We ran HSE06 hybrid DFT on a Sn-on-Sb substitution in tetragonal Al₂SbAs [P4̄m2] (an ordered alloy) and found that its nearest-neighbour Sn–Al distance, charge state +1 is 2.62 Å, its off-centre displacement of the Sn atom at charge +1 is 0.22 Å, its nearest-neighbour Sn–Al distance, charge state 0 is 2.60 Å and its off-centre displacement of the Sn atom at charge 0 is 0.10 Å.